First-principles data

non-crystalline InGaZnO4, O atom (bonded to 1 Ga and 2 Zn; 3.30 Å from the defect) at interstitial H (charge -1; as a hydroxyl; nearest metals Ga at 2.6 Å, Zn at 2.6 Å, Zn at 2.7 Å, In at 3.0 Å and Ga at 3.2 Å) / LAK on r²SCAN geometries (remark: such values missed their lab check; a learned potential made the glass; it may ionize in a larger cell; metals trap two of the electrons, and in HSE06 such forms are almost never as stable as charge +1; includes a lasting rearrangement of the glass) / oxygen-17 quadrupolar coupling C_Q: -3.86 MHz